First-principles data

compound	case	functional	remark	result
model 3 of the SiO2/Si(001) interface	Si dangling bond (backed by three Si, a centre of the Pb family) (charge -1; 0.7 Å into the Si from the interface; nearest its centre are Si at 0.0 Å, Si at 2.3 Å and Si at 2.3 Å) in a stack	PBEsol on HSE06 geometries	atoms' shifts narrowly missed their lab check; one small model of the interface	defect-induced O 1s core-level binding energy shift (initial-state approximation, single atom at 3.5 Å from the defect centre, higher-valued of 2 groups there) -0.34 eV; defect-induced initial-state ΔEB(Si 2p) for one atom at a distance of 3.6 Å from the defect center -0.36 eV; defect-induced initial-state ΔEB(Si 2p) for one atom at a distance of 3.7 Å from the defect center -0.37 eV; defect-induced initial-state ΔEB(Si 2p) for one atom at a distance of 3.8 Å from the defect center -0.38 eV; defect-induced initial-state ΔEB(O 1s) for one atom at a distance of 3.9 Å from the defect center -0.34 eV; defect-induced initial-state ΔEB(O 1s) for one atom at a distance of 4.0 Å from the defect center -0.37 eV
amorphous HfO2 sandwiched between TiN(001) electrodes with 5.2 additional O atoms/nm²	H on O's site (2.6 Å into the amorphous HfO2 from the electrode's outer plane; nearest its centre are H at 0.0 Å, O at 1.0 Å and O at 1.9 Å) in a stack	PBEsol on r2SCAN geometries	atoms' shifts narrowly missed their lab check; one small model of the interface; the stack has a lower, rebuilt form; atoms move off their sites	initial-state ΔBE(O 1s) due to the defect (avg. of 2 atoms, 2.8 Å from defect center) 0.16 eV; defect-induced initial-state ΔEB(Hf 4f) for one atom at a distance of 2.8 Å from the defect center -0.10 eV; defect-induced initial-state ΔEB(O 1s) for one atom at a distance of 3.0 Å from the defect center 0.21 eV; defect-induced initial-state ΔEB(N 1s) for one atom at a distance of 3.1 Å from the defect center 0.29 eV; defect-induced initial-state ΔEB(N 1s) for one atom at a distance of 3.3 Å from the defect center 0.13 eV; initial-state ΔBE(O 1s) due to the defect (avg. of 2 atoms, 3.3 Å from defect center) 0.12 eV